Compound, Space group, Case, Method, Remark, Result
the reaction CCCHCHCCHO* + O* → CCCHCHCCO* + OH* on Mo(111), -, -, optB88-vdW//rev-vdW-DF2, the same calculation in rev-vdW-DF2 missed its lab check, E_act vs. separately adsorbed reactants 1.18 eV
gas-phase dissociative electron attachment e⁻ + BH3(py) → BH2(py)⁻ + H, -, py: pyridine, ωB97M-V//ωB97X-D3(BJ), not checked against measurements, thermochemical threshold at 0 K 2.55 eV
Si(100)-(2×1):H (one H on each dimer atom) with 1.7 H per nm² replaced by Cl, -, surface unit cell of 1.18 nm², r2SCAN+rVV10, this method missed its lab check on level shifts, "modification-induced vacuum level shift, measured against the potential deep inside the slab 0.38 eV"
amorphous indium gallium oxide with an atomic In:Ga ratio of 1:1, -, "Ga atom (bonded to 5 O; 3.88 Å from the defect) at an O vacancy (charge +2; the missing O was bonded to 1 In and 2 Ga; nearest metals Ga at 1.8 Å, In at 2.3 Å, Ga at 2.7 Å, Ga at 2.8 Å and In at 3.2 Å)", LAK on r2SCAN geometries, such values missed their lab check; a learned potential made the glass; includes a lasting rearrangement of the glass, ⁷¹Ga NMR quadrupolar coupling parameter C_Q -10.8 MHz
one Zr atom on free-standing monolayer 1H-MoS2 with three empty S columns about one ring, -, -, HSE06+rVV10 on r2SCAN+rVV10 geometries, not checked against measurements; assumes that the spin changes freely; leaving the opening costs more, penetration barrier through the sheet from the landing site 2.27 eV
amorphous 2:1:2 indium-gallium-zinc oxide, -, "Zn atom (with a share of the trapped electrons; neighbours O at 1.95, 2.00 and 2.09 Å; nearest metal Zn at 2.50 Å; 1.59 Å from the defect) at an O vacancy (charge 0; the missing O was bonded to 1 In, 1 Ga and 2 Zn; nearest metals Zn at 1.6 Å, Ga at 1.8 Å, Zn at 1.8 Å, In at 2.9 Å and Zn at 3.4 Å)", DFT (r2SCAN), not checked against measurements; a learned potential made the glass; with the core hole its sign may differ, "initial-state Zn 1s core-level binding energy shift relative to the Zn average in the defect-free film 0.59 eV; Zn 1s BE shift (initial state only, same atom, defective minus pristine) 0.56 eV"
monoclinic HfO2, "P2_1/c, #14", "Hf-site vanadium, spin magnetic moments of 1 and 2 μB in charge states 0 and -1, respectively", DD-r2SCAN, such values missed their lab check, full width at half maximum of the emission band at 0 K for electron capture at charge 0 0.62 eV
amorphous In-Zn oxide (In:Zn = 1:1), -, "O atom (of a hydroxyl; neighbours Zn at 2.02 Å (which has 4 O), In at 2.21 Å (6 O), Zn at 2.27 Å (5 O); H at 0.990 Å; 0.99 Å from the defect) at interstitial H (charge +1; as a hydroxyl; nearest metals Zn at 2.4 Å, In at 2.5 Å, Zn at 2.6 Å, In at 2.6 Å and In at 2.7 Å), 1 eV broadening, energy scale calibrated to ZnO's measured peak", LAK with a full core hole on r2SCAN geometries, not checked against measurements; a learned potential made the glass, maximum cross-section σ_max of the 1st of 2 O K-edge absorption peaks 1.17 Mb; O K-edge absorption cross section at the 2nd of 2 peaks 0.99 Mb
a free-standing (111) film of 5 cation layers cut from polar orthorhombic (Pca21) Hf0.5Zr0.5O2, -, "polar axis c, Hf and Zr in alternate planes, in-plane lattice relaxed, with areas as cut, bare", one-shot HSE06 on r2SCAN+rVV10 orbitals and geometries, not checked against measurements; the k-mesh can miss a band edge, IP of the P+ surface 5.97 eV; ionization energy of the negative polar surface 8.07 eV; electron affinity E_vac − EC on the side with positive bound polarization charge 2.00 eV; electron affinity (negative polarization face) 4.10 eV; calculated band gap (counting any surface states) 3.98 eV
gaseous RhOCl2⁻, -, "triplet, anion of: dichlorooxorhodium", ωB97X-D3(BJ), -, harmonic vibrational frequency of mode 1 of 6 (ascending order) 88 cm⁻¹; harmonic vibrational frequency of mode 2 of 6 (ascending order) 118 cm⁻¹; harmonic vibrational frequency of mode 3 of 6 (ascending order) 119 cm⁻¹; harmonic vibrational frequency of mode 4 of 6 (ascending order) 290 cm⁻¹; harmonic vibrational frequency of mode 5 of 6 (ascending order) 327 cm⁻¹; harmonic vibrational frequency of mode 6 of 6 (ascending order) 970 cm⁻¹
Cu(C2H5)* + H* -> Cu* + C2H6* on copper(111), -, -, rev-vdW-DF2, "this method missed its lab check; the saddle is only one stage's, and another may be higher; DFT didn't follow the whole path", E_act vs. separately adsorbed reactants 0.69 eV
amorphous InGaZnO4 of low density (5.24 g/cm³), -, "O atom (bonded to 1 In, 1 Ga and 2 Zn at 1.94 to 2.17 Å), defect-free, quenched sample 2", HSE06 on r2SCAN geometries, such values missed their lab check; a learned potential made the glass, ¹⁷O quadrupole coupling C_Q (eQV_zz/h) 1.78 MHz
α-quartz SiO2, -, "nearest-neighbor F_i–N_O pair, global-minimum configuration found for each charge state", DFT (r2SCAN), not checked against measurements, "relaxation volume in charge state +1 with the Fermi level at the valence band maximum 9.0 Å^3; relaxation volume at charge +1, Fermi level at the bottom of the conduction band 23.9 Å^3"
gamma-MoNi3, -, with b the longer of the a and b axes, RPBE, not checked against measurements, "ballistic-limit conductance per cross-sectional area, current crossing the (111) plane 0.671 ×10¹⁵ S/m²; orientation-averaged ballistic conductance per unit area 0.706 ×10¹⁵ S/m²"
SiGe (F-43m) with Al on 6.25% of the Ge sites (1.5×10²¹ cm⁻³), -, "ordered alloy, periodic array of neutral dopants, at the undoped r2SCAN lattice, no spin-orbit coupling", DFT (r2SCAN), the same calculation in HSE06 missed its lab check, m*_opt (holes) 0.354 mₑ; unscreened free-carrier plasma energy 2.39 eV
Ge, -, "nearest-neighbor Sn_Ge–B_Ge pair, at the measured lattice, charge -1, atom: Ge with 3 Ge at 2.44 to 2.45 Å and 1 Sn at 2.61 Å, 2.6 Å from the defect", HSE06 ΔSCF on r2SCAN geometries, such values missed their lab check; one k-point can split like atoms by about 0.3 eV, binding-energy shift of the Ge 2p photoemission peak from its position in the defect-free material -0.35 eV
tetragonal (P42/nmc) HfO2 with Lu on 6.25% of the cation sites and compensating vacancies on 1.56% of the O sites, -, "stress-free, one quasi-random Hf30Lu2O63 cell", DFT (PBEsol), the same calculation in r2SCAN+rVV10 missed its lab check; functionals disagree widely, average clamped static dielectric constant 60.1; lowest principal static dielectric constant at constant strain 20.7; intermediate principal component of the static permittivity tensor (clamped) 75.9; largest principal static dielectric constant at fixed strain 83.6
bare (0001) face of alpha-phase Al2O3, -, "ligand transfer O* + CCl4 → O-CCl3* + Cl*, which hands Cl to a top Al atom (originally bonded to 3 O), surface unit cell of 1.37 nm²", RPBE//r2SCAN+rVV10, not checked against measurements, energy of adsorption before the reaction step (negative if bound) 0.10 eV
Co, "Fm-3m, #225", Ru_Co, RPBE, this method missed its lab check, change in defect formation energy at -1.5% volumetric strain under hydrostatic deformation 69 meV; change in defect formation energy at +1.5% volumetric strain under hydrostatic deformation -64 meV; formation energy relative to the unstrained crystal at -2% biaxial strain in the (111) plane 153 meV; formation energy relative to the unstrained crystal at +2% biaxial strain in the (111) plane -117 meV; change in defect formation energy at -1% strain under uniaxial stress along [100] 13 meV; change in defect formation energy at +1% strain under uniaxial stress along [100] -11 meV
wurtzite CdS, -, "Ga_Cd, chemical potentials referenced to the elemental phases", hybrid DFT (HSE06), not checked against measurements, defect formation energy E^f for a mid-gap Fermi level -0.55 eV; most stable charge state with the Fermi level at midgap 1 e; formation energy E_f of the defect with charge +1 for a Fermi level at the top of the valence band -1.66 eV
MgO (halite structure), -, "(111)-oriented film, in-plane lattice constants fixed to those of VN, space group R-3m", DFT (PBEsol), not checked against measurements, "frequency of the lowest optical mode at Γ in the 16-atom cell without LO-TO splitting 290 cm⁻¹; ω_max(Γ) (optical modes, 16-atom cell, no LO-TO splitting) 597 cm⁻¹"
beta-Si3N4, -, "Fe_Si, charge +1, spin 5/2, about Cs symmetry, nucleus: Si with 4 N at 1.71 to 1.76 Å, 3.23 Å from the atom with the most spin", hybrid DFT (HSE06), a state with opposed spins is lower; not HSE06's ground state; the isotropic part lacks core polarization, eigenvalue of A(²⁹Si) closest to zero 3.73 MHz; ²⁹Si principal hyperfine coupling constant (intermediate in magnitude) 4.90 MHz; ²⁹Si A-tensor eigenvalue of greatest magnitude 5.01 MHz
the product complex of the gas-phase ligand exchange IrF6 + SiH3N(CH3)2 → Ir(N(CH3)2)F5 + SiH3F, -, quartet, ωB97M-V//ωB97X-D3(BJ), not checked against measurements; strong spin-orbit coupling is left out, enthalpy relative to the separated reactants at 298 K -267.3 kJ/mol
strontium gallium hydride SrGa2H2, "P-3m1, #164", r2SCAN-optimized geometry, HSE06 + Boltzmann transport with a constant relaxation time, "the same calculation in r2SCAN missed its lab check on Hall coefficients for a constant mean free path; its Fermi surface is small, so slight doping could change this greatly; the mean Hall coefficient's sign depends on the scattering that is assumed", "ordinary Hall coefficient R0 at 295 K in a weak field parallel to a (negative for electron-like carriers) -63.1 ×10⁻¹⁰ m³/C; low-field ordinary RH (295 K, H ∥ c) 713 ×10⁻¹⁰ m³/C; ordinary Hall coefficient R0 in the weak-field limit at 295 K, averaged over directions (negative for electron-like carriers) 196 ×10⁻¹⁰ m³/C"
gas-phase dissociation Nb(NtBu)(NEt2)2 → Nb(NtBu)(NEt2) + NEt2, -, -, r2SCAN-D4//ωB97X-D3(BJ), not checked against measurements; a ground state's spin is unsure, bond dissociation energy at 0 K 3.70 eV
CdI2-type VI2, P-3m1, -, r2SCAN+rVV10//rev-vdW-DF2, not checked against measurements; open d shells are described poorly without a U, "ΔfH at T = 298 K, harmonic, referenced to V(s) + I2(g) at p(I2) = 1 bar -1.115 eV per atom"
rhombohedral perovskite LaAlO3, -, "O-vacancy-assisted migration of O-site N, path: the lowest for long-range travel, charge +1", DFT (r2SCAN), "rough, as the host's stress is far from linear; a rival form or path lies close; an unconfirmed saddle; not checked against measurements", "ΔP_min, lowest principal value of the transition-state elastic dipole tensor less the orientational average of the ground-state one (P > 0 for expansion) -2.9 eV; intermediate principal value of the saddle-point elastic dipole tensor relative to the orientation-averaged ground state (positive = expansive) 7.1 eV; largest eigenvalue of ΔPij = Pij(saddle) − ⟨Pij(ground state)⟩ averaged over orientations (positive for lattice expansion) 10.2 eV"
anatase TiO2, -, "Al_Ti, charge 0, spin 1/2, about Cs symmetry, nucleus: Ti with 6 O at 1.88 to 2.28 Å, 2.28 Å from the atom with the most spin", hybrid DFT (HSE06), "a lower, rearranged state exists", principal titanium-47 hyperfine parameter closest to zero 1.71 MHz; ⁴⁷Ti hyperfine matrix eigenvalue with the second-largest absolute value 1.77 MHz; largest-magnitude principal value of the ⁴⁷Ti hyperfine tensor 1.86 MHz; core-polarization (CP) term of the ⁴⁷Ti contact hyperfine interaction -0.47 MHz
Si in hcp Ru at the symmetric tilt grain boundary with boundary plane (11-24) and rotation axis [1-100], -, 1 solute atom per 0.65 nm², DFT (r2SCAN), only its sign was checked against measurements; the host has moments that may be an artifact, "Rice-Wang change in work of separation per solute atom, solute left in its as-cleaved position (negative if embrittling) -0.77 eV; solute-induced change in work of separation, without solute migration to a more stable surface site -0.19 J/m2"
D023 Al3Zr(114) / 7.7 O atoms per nm² / D023 Al3Zr(114) junction, -, "stacking from bottom to top, close-packed rows parallel, leads aligned", DFT (PBEsol), the same calculation in r2SCAN missed its lab check; an idealized interface; the parted faces rebuild, work of separation at the weakest cut 1.77 J/m2
conversion of aqueous [Zn(CH2N5)(H2O)5]⁺ and CH2N5⁻ into dissolved [Zn(CH2N5)2(H2O)4] plus H2O, -, "ligand, in any protonation state: 5-aminotetrazolate", PBE0-D3(BJ)/SMD//B3LYP-D4 with 12 explicit outer waters, the same calculation in ωB97M-V/SMD missed its lab check; the method's mean absolute error on like measurements is 2.2 log units, log10 K_assoc at T = 25 °C 2.6
amorphous 3:1:2 indium-gallium-zinc oxide, -, "O atom (of a hydroxyl; neighbours Ga at 1.91 Å (which has 4 O), Zn at 1.92 Å (4 O); H at 0.988 Å; 0.99 Å from the defect) at interstitial H (charge +1; as a hydroxyl; nearest metals Zn at 2.2 Å, Ga at 2.5 Å, Ga at 2.8 Å, Zn at 2.8 Å and In at 3.0 Å)", r2SCAN with half a core hole, such values missed their lab check; a learned potential made the glass, "O K-edge XANES onset shift (same atom, with defect minus without) 1.00 eV; O K-edge XAS centroid shift vs. the same atom in the defect-free structure 1.08 eV"